First-principles data

[GGA-PBEsol] purple plague (AuAl2) (Fm-3m), -1% uniaxial strain along [111] (remark: without LO-TO splitting): highest-frequency Γ mode without LO–TO splitting = 268 cm⁻¹
[Stillinger-Weber (force field)] orthorhombic ZnHgSTe (Pmm2), +4.5% shear strain between [100] and [001] (remark: without LO-TO splitting): highest-frequency Γ mode without LO–TO splitting = 418 cm⁻¹